C₄₄H₃₄N₂S₆ in P-1
functional: HSE06+D3(BJ)
theoretical VBM–CBM gap: 0.36 eV

RaAg2SiSe4 in I222
functional: SCAN
theoretical VBM–CBM gap: 0.85 eV

In₂Sn₅ in R-3m
functional: MS-PBEl
theoretical VBM–CBM gap: 0.00 eV

Ir7Ni2 in P-31m
functional: HISS
theoretical VBM–CBM gap: 0.00 eV

Cs2RbAsF6 in Fm-3m, +2.4% biaxial strain in the (110) plane
functional: OFR2
theoretical VBM–CBM gap: 4.31 eV

CrB-type scandium monosilicide in Cmcm, pressure: 2 GPa
functional: HSE
theoretical VBM–CBM gap: 0.00 eV
experiment: ScSi (Cmcm) at ambient pressure: band gap 0 eV (metallic, no gap)

HgCoC₄N₄Se₄ in I-4
functional: HSE
theoretical VBM–CBM gap: 3.08 eV

LuPO4 in I41/amd, on the lattice of LuSbO4
functional: HSE
theoretical VBM–CBM gap: 5.90 eV

C₂N₄O₄Te₃ in C2/c
functional: HSE06+D3(BJ)
theoretical VBM–CBM gap: 1.12 eV

C28H20N2O4 in C2/c, at 3 GPa
functional: rVV10
theoretical VBM–CBM gap: 0.72 eV

In4GaP4As in I-4m2
functional: sX-LDA
theoretical VBM–CBM gap: 0.86 eV

TiMn2Pt in P4/mmm, spins up-up-down-down
functional: LDA
theoretical VBM–CBM gap: 0.00 eV

Ti₃Mo₅ in P4/mmm, +1.2% (110) biaxial strain
functional: HSE03
theoretical VBM–CBM gap: 0.00 eV

ZnInGaSnN₄ in Amm2, Cm ordered phase, 50% dissimilar pairs
functional: HSE
theoretical VBM–CBM gap: 0.33 eV

Ge₃ZrO₈ in P-42m, lattice fixed to that of Hf₃ZrO₈
functional: M06-SX
theoretical VBM–CBM gap: 1.83 eV

SrRhAs in P2₁3
functional: WC
theoretical VBM–CBM gap: 0.00 eV

Ag4SnSiS2Te4 in Cm, +1.2% uniaxial strain along [010]
functional: HSE
theoretical VBM–CBM gap: 0.81 eV

RuN₃O₃I in P6₃mc, lattice fixed to that of RuN₃O₃Br
functional: HSE06+D3
theoretical VBM–CBM gap: 1.81 eV

AlB6As7 in R3
functional: evGW@r2SCAN
theoretical VBM–CBM gap: 1.97 eV

C₈H₇SbTe₂ in P2₁
functional: rVV10
theoretical VBM–CBM gap: 0.59 eV

C₁₂H₆Se₆ in C2/c, pressure: 6 GPa
functional: LDA
theoretical VBM–CBM gap: 0.28 eV

HfN (hafnium(III) nitride) in P-62m, +3% (0001) biaxial strain
functional: HSE
theoretical VBM–CBM gap: 0.00 eV
experiment: unstrained HfN (Fm-3m): band gap 0 eV (a metal, no gap)

AlNiO₃ in R3c, lattice fixed to that of TiNiO₃
functional: HSE
theoretical VBM–CBM gap: 0.00 eV

Ta₆InBi in Pm-3
functional: HSE12s
theoretical VBM–CBM gap: 0.00 eV